DFT results

monoclinic Al$_2$GaInSb$_4$ (Pm, no. 6), -1.5% uniaxial strain along [001] by PET-OMAD-S (machine-learned potential) => volume per atom 30 Å3/atom
CaBaZr2O6 (P4mm) by r2SCAN (remark: doubtful: it includes the strain energy of another functional's geometry) => relative total energy (P4/mmm phase taken as zero) -2.65 meV/atom
PbHf2SiO8 (Imm2) by PET-OMat-S (machine-learned potential) => frequency of the lowest Γ-point optical mode (negative values denote imaginary frequencies) 51.46 cm⁻¹
monoclinic S$_2$SnSr (P2$_1$/c, no. 14), on the lattice of BaSnS2 by B3LYP => calculated electronic band gap 2.6 eV
rock-salt BrNa (Fm-3m, no. 225), -1.5% biaxial strain in the (111) plane by PBE => ΔE vs. the undeformed cell 1.805 meV/atom, ⟨σ$_∥$⟩ (tension positive) -0.555 GPa
orthorhombic CoNi$_4$Si$_{10}$ (Immm, no. 71), +2% biaxial strain in the (010) plane by PBEsol => length of lattice vector a 3.872 Å, length of lattice vector b 5.222 Å, c-axis length 19.34 Å, calculated density 4.878 g/cm³, mean nearest-neighbour (NN) spacing 2.317 Å, shortest Si–X distance (X in the first shell) 2.304 Å
tetragonal Ni$_2$O$_3$S$_3$Y$_2$ (P-4m2, no. 115) by PW91 (remark: doubtful: it includes the strain energy of another functional's geometry) => ΔE$_f$ -1.5 eV atom⁻¹
cubic O$_6$RbRe$_2$ (Fd-3m, no. 227) by HSE06 => calculated electronic band gap 0.0 eV
tetragonal NbO$_4$Y (P-4m2, no. 115) by PBE => calculated lowest direct bandgap 2.087 eV [lab value: NbO4Y (C2/c): optical gap 4.4 eV (luminescence excitation spectrum)]
trigonal BaEuSi$_4$ (P-3m1, no. 164) by PET-OMat-S (machine-learned potential) (remark: without LO-TO splitting) => ω$_{max}$(Γ) 403 cm⁻¹
trigonal HfN$_6$TaV$_4$ (P3m1, no. 156), -2.4% biaxial strain in the (10-10) plane, other dimensions held by SevenNet-0 (machine-learned potential) => ΔE vs. the undeformed cell 20.87 meV/atom, ⟨σ$_∥$⟩ (tension positive) -16.82 GPa
Ge2VSbS5 (P3m1) by LDA => volume per atom 19 Å3/atom